Simulation summary

When the reaction HBr(g) → Br(surface) + 1/2 H2(g) on Br/Ge(100), coverage 3.1 Br nm⁻², adsorbed on the clean p(2×2) buckled-dimer reconstruction (cell area 1.28 nm²) is calculated with HSE06//r2SCAN+rVV10 (remark: r2SCAN+rVV10 missed its lab check on metals), the average reaction energy from zero to this coverage is -1.28 eV.
When a nickel interstitial (Niᵢ) in α-aluminum trifluoride (R3̄c) (chemical potentials referenced to the elemental phases) is calculated with r2SCAN with HSE06 band edges (remark: a lower state may be missing; not checked against measurements), the formation energy for EF in the middle of the band gap is 3.06 eV and the equilibrium charge state for a mid-gap Fermi level is 1 e.
When the dissociation of an isolated SbCl₃(NH₃) molecule into SbCl₂(NH₃) and Cl⁻ upon capture of a free electron is calculated with CCSD(T)//ωB97X-D3(BJ) (remark: not checked against measurements), the reaction threshold energy from thermochemistry at 0 K is -0.08 eV.
We ran PBEsol on Mo_3/RuAl(110) (clean surface) (minimum-energy surface-parallel geometry) and found that its shortest Mo-Mo distance in the cluster is 2.32 angstrom, its shortest distance to a surface Ru atom is 2.38 angstrom, its qB(cluster) is 0.02 e, its net spin magnetization of the cluster by Hirshfeld partitioning is 0.0 Bohr magnetons and its cluster–support adhesion energy, E_adh (gas-phase cluster fixed in the adsorbed geometry as reference, positive for binding) is 11.45 eV.
When NH2NH adsorbed on Ru(0001) precovered with 1.9 chd per nm² (1.59 nm² cell, chd: 1,3-cyclohexadiene) is calculated with optB88-vdW//rev-vdW-DF2 (remark: the same calculation in rev-vdW-DF2 missed its lab check on clean surfaces), the formation energy relative to NH₃(g) and H₂(g) is 0.40 eV.
We ran HSE06 on a fluorine interstitial paired with an aluminum-for-gallium substitution (Fᵢ–Al_Ga) in indium gallium zinc oxide (P2/m) (cation-ordered structure, lowest-energy configuration for each charge state) (remark: not checked against measurements) and found that its relaxation volume for q = -1, EF at the VBM is 3.4 Å3, its ΔV_rel (q = -1, EF = EC) is -0.3 Å3, its slope of defect formation energy vs. (001) biaxial tensile strain, charge state -1, Fermi level at VBM is -205 meV/% and its ∂E_form/∂ε for [100] uniaxial loading with free lateral relaxation, tensile strain positive, charge -1, Fermi energy at the VBM is -37 meV/%.
We ran transition-state theory with Eckart tunneling on PW6B95-D3(BJ)//ωB97X-D3(BJ) on the formation of MoH(O)(SiH₃O)F₂ from MoO₂F₂ and SiH₄ via gas-phase addition (remark: not checked against measurements; may be far slower at low pressure) and found that its log10 of the bimolecular rate constant in cm³/(molecule·s) at 100 °C (high-pressure limit) is -23.2, its log10 of the bimolecular rate constant in cm³/(molecule·s) at 200 °C (high-pressure limit) is -21.1, its log10 of the bimolecular rate constant in cm³/(molecule·s) at 300 °C (high-pressure limit) is -19.7 and its log10 of the bimolecular rate constant in cm³/(molecule·s) at 400 °C (high-pressure limit) is -18.7.
We ran r2SCAN+rVV10 on a freestanding Ga₂O₃ membrane with (010) faces and 7 cation layers, taken from the β polymorph (C2/m) (Miller indices referred to a 12.2 × 3.0 × 5.8 Å cell, clean surface) (remark: the same calculation in HSE06 missed its lab check; it may have no barrier to the lower form; only metastable; the k-mesh can miss a band edge) and found that its IP (bulk VBM, higher-vacuum-level side) is 7.71 eV and its bulk-referenced ionization potential on the side with the lower vacuum level is 7.51 eV.
When B-substituted wurtzite AlN (16.7% cation-site substitution) ((0001) film, biaxial strain ε = +3%, one Al₄₀B₈N₄₈ quasirandom cell, lowest-lying unconstrained +P to −P path found, 48 f.u.) is calculated with HSE06 on r2SCAN+rVV10 geometries (remark: not checked against measurements), the switching barrier Eb is 68.0 meV per formula unit.
We ran rev-vdW-DF2 on Rh(CH2CHCCH2)Cp adsorbed on Rh(111) and found that its nearest-neighbour distance from adsorbate Rh to surface Rh is 2.57 angstrom, its shortest adsorbate-to-substrate C–Rh bond distance is 2.11 angstrom, its length of the longest Rh-C bond within the adsorbed species is 2.25 angstrom and its largest C-C bond length inside the adsorbate is 1.47 angstrom.
We ran LDA on P21/c ZrO₂ with 18.8% of the cations replaced by Yb, charge-balanced by O vacancies at 4.69% site concentration (cell and ions relaxed to zero stress, single Zr₂₆Yb₆O₆₁ SQS cell) (remark: the monoclinic phase is strongly distorted) and found that its one third of the trace of the static dielectric tensor at fixed strain is 19.4, its minimum principal value of the static relative permittivity tensor at fixed strain is 17.6, its intermediate principal value of the clamped static dielectric tensor is 19.4 and its largest principal static dielectric constant at fixed strain is 21.1.
When the reaction MoO2Cl2(g) + 5/2 Si2H6(g) → MoSi2(s) + SiCl2(g) + 2 SiO(g) + 15/2 H2(g) is calculated with CCSD(T) with measured sublimation enthalpies and rev-vdW-DF2's formation energy of the solid, the ΔrH(298 K) is -0.59 eV.
We ran r²SCAN on a Zn atom (bonded to 3 O; to 4 O without the defect; 2.72 Å from the defect) at interstitial H (charge -1; as a hydroxyl; nearest metals In at 2.6 Å, In at 2.6 Å, Zn at 2.7 Å, In at 2.7 Å and Zn at 2.7 Å) in indium zinc oxide (amorphous, 1 In per 1 Zn) (remark: not checked against measurements; a learned potential made the glass; the structure isn't a minimum in HSE06; it may ionize in a larger cell; metals trap two of the electrons, and in HSE06 such forms are almost never as stable as charge +1; includes a lasting rearrangement of the glass; without the cell's charged background, about 0.2 eV higher per unit of positive charge; with the core hole its sign may differ) and found that its initial-state Zn 1s core-level binding energy shift relative to the Zn average in the defect-free film is 0.74 eV and its ΔEB(Zn 1s, initial state) with respect to the same site in the defect-free cell is 0.20 eV.
We ran RPA@PBEsol//r2SCAN+rVV10 on SiH₄ adsorbed on an α-cristobalite SiO₂(101) slab carrying 4.9 Si-H per nm² (intact molecule, surface coverage 0.61 nm^-2) (remark: not checked against measurements) and found that its adsorption energy (negative if bound) is -0.12 eV.
When a C atom (bonded to 3 H and Al; one of 2 alike) of intact adsorbed AlMe2Cl on bare Mo(110) (coverage 0.89 per nm²) is calculated with r2SCAN+rVV10 (remark: at best metastable, as a reacted form is lower), the smallest bond length d(C–H) is 1.09 angstrom, the C-H bond length (max) is 1.12 angstrom, the carbon–aluminum bond length is 1.98 angstrom and the z coordinate relative to the highest non-hydrogen atom of the slab without adsorbate is 2.8 angstrom.
We ran scalar-relativistic Hartree-Fock on a two-atom system of uncharged Sn and Sb in free space (ΔE = E_pair − ΣE_atom, lowest electronic state identified) (remark: not checked against measurements) and found that its energy relative to the separated atoms at R = 2.4 Å is 0.082 eV.
When C on O's site in HfO2 (Pca21) (charge -1, spin 1/2, on the O site with 4 Hf at a mean 2.18 Å, about C1 symmetry) is calculated with PBEsol on HSE06 geometries (remark: the electron may be partly the host's own), the spin population summed over all C atoms is 0.61 electrons, the spin population summed over all Hf atoms is 0.14 electrons and the spin population summed over all O atoms is 0.25 electrons.
When shear displacement of 1/2[11̄1] across the (110) slip plane in tungsten silicide (I4/mmm) (2.29 Å between the planes across the cut, both in-plane directions shortened by 2%) is calculated with r²SCAN, the magnitude of the slip vector is 4.424 angstrom.
We ran r2SCAN+rVV10//rev-vdW-DF2 on CH₃N(CH)CHCN(CH₃)CH₃* dissociation to CH₃N(CH)CHCN(CH₂)CH₃* + H* at the (0001) surface of cobalt (remark: the same calculation in rev-vdW-DF2 missed its lab check; its magnetic state may differ from rev-vdW-DF2's) and found that its activation barrier relative to the adsorbed reactant is 0.95 eV.
When a mercury-for-zirconium substitution (Hg_Zr) in monoclinic zirconium oxide (P2₁/c) (charge state -2) is calculated with r²SCAN, the average net Bader charge of 2 oxygen atoms at a distance of 2.2 Å from the defect centre is -1.23 e, the Bader effective charge of an individual O atom at a distance of 2.3 Å from the defect center is -1.29 e, the average net Bader charge of 2 oxygen atoms at a distance of 2.4 Å from the defect centre is -1.27 e, the average net Bader charge of 2 oxygen atoms at a distance of 2.5 Å from the defect centre is -1.32 e, the average net Bader charge of 3 zirconium atoms at a distance of 3.4 Å from the defect centre is 2.65 e and the average net Bader charge of 4 zirconium atoms at a distance of 3.5 Å from the defect centre is 2.65 e.
We ran r2SCAN with semicore states on an O atom (bonded to 1 In and 3 Zn at 1.93 to 2.16 Å) in a-In–Ga–Zn–O with cation ratio In:Ga:Zn = 5:1:3 (quenched structure 4, no defects) (remark: such values missed their lab check; a learned potential made the glass) and found that its oxygen-17 quadrupolar coupling C_Q is -2.31 MHz.
We ran HSE06 on r2SCAN geometries on cobalt diffusion by exchange with a vacancy in titanium mononitride (Fm3̄m) (substitutional on the N site, paired with V_N) (remark: not checked against measurements; a hybrid on so coarse a k-mesh is unreliable in a metal; activation energies built on it missed their lab check) and found that its 3D migration barrier is 2.46 eV.
When antipolar orthorhombic (Pbca) ZrO₂ doped with 3.12 cat.% Mg, charge-compensated by oxygen vacancies on 1.56% of the O sites (in-plane cell vectors of the polar phase's (001) plane scaled by -2% biaxial strain, own orientation of lowest energy, one special quasi-random Zr₃₁MgO₆₃ cell) is calculated with LDA (remark: not checked against measurements), the min(apc, bpc, cpc) is 4.914 angstrom, the pseudocubic lattice parameter bpc, with apc ≤ bpc ≤ cpc is 5.099 angstrom and the longest pseudocubic lattice parameter is 5.213 angstrom.
We ran r2SCAN+rVV10 on Ti(OiPr)4 adsorbed on a free sheet of graphene (intact molecule, surface coverage 0.68 nm^-2) (remark: not checked against measurements) and found that its adsorption energy (negative if bound) is -0.91 eV.
When an O atom (bonded to 1 In, 1 Ga and 1 Zn; 2.49 Å from the defect) at interstitial H (charge -1; as H on metal; nearest metals Ga at 1.7 Å, Zn at 2.0 Å, Zn at 2.4 Å, Zn at 2.8 Å and Zn at 3.2 Å) in a-In–Ga–Zn–O with cation ratio In:Ga:Zn = 2:1:3 is calculated with LAK on r2SCAN geometries (remark: such values missed their lab check; a learned potential made the glass; usually not the lowest form at this charge), the oxygen-17 quadrupolar coupling C_Q is 5.36 MHz.
We ran r2SCAN+rVV10 on the reaction Hf(OtBu)4 → C16H35HfO4* + H* (by C-H scission; Hf(OtBu)4 = tetrakis(tert-butoxo)hafnium) at a full inhibitor layer of acetic acid (bound by AcOH → C2H3O2* + ½ H2; 6.7 per nm²), less one molecule per cell, on Cu (111), bare (supercell area of 1.48 nm²) (remark: the inhibitors move aside, over an unknown barrier) and found that its Bader charge of the reacting Cu atom at the transition state is 0.18 e, its Bader charge of the reacting C atom at the transition state is -0.20 e and its Bader charge of the reacting H atom at the transition state is -0.12 e.
When the ionizing electron–Si(GeH₃)Cl₃ collision producing SiCl₃ + GeH₃⁺ + 2e in the gas phase is calculated with r2SCAN-D4//ωB97X-D3(BJ) (remark: not checked against measurements), the reaction threshold energy from thermochemistry at 0 K is 11.10 eV.
We ran rev-vdW-DF2 on Ir(111) with adsorbed CH₃CHC (remark: this method missed its lab check) and found that its formation energy relative to CH₄(g) and H₂(g) is 1.74 eV.
When filled beta-Mn-type Mo₃Pd₂N (crystal structure from r2SCAN) is calculated with HSE06, the Sharvin conductance per unit area through the (001) plane is 0.150 ×10¹⁵ S/m², the Sharvin conductance per unit area through the (110) plane is 0.138 ×10¹⁵ S/m² and the Sharvin conductance per unit area through the (111) plane is 0.142 ×10¹⁵ S/m².
We ran r²SCAN on a substitutional hafnium atom (Hf_Ti) in alpha-titanium (remark: the same calculation in PBEsol missed its lab check) and found that its minimum principal component of the elastic dipole tensor (positive = expansive) is 3.6 eV, its middle principal value of the elastic dipole tensor Pij (positive = expands the crystal) is 3.9 eV and its P1 (elastic dipole principal values ordered P1 ≥ P2 ≥ P3, positive for dilatation of the crystal) is 3.9 eV.
We ran RPA+rSE@PBEsol//r2SCAN+rVV10 on dimethylaluminum chloride (DMAC) adsorbed on H-terminated Si(110) with one H per outermost Si atom (intact molecule, surface coverage 0.80 nm^-2) (remark: not checked against measurements; counts from the monomer, though the vapour can be largely dimers) and found that its adsorption energy (negative if bound) is -0.49 eV.
We ran PBEsol on a sulfur interstitial (Sᵢ) in titanium disilicide (Fddd) (a shortest, b intermediate, c longest) (remark: not checked against measurements; a host atom left its site as it relaxed) and found that its ΔEf relative to the most stable S site (Ti-rich limit set by E_f = 0 for a native defect) is 3.87 eV, its ΔEf relative to the most stable S site (Si-rich limit set by E_f = 0 for a native defect) is 2.11 eV and its formation energy relative to the most stable S site, at the midpoint of the chemical potential range is 2.99 eV.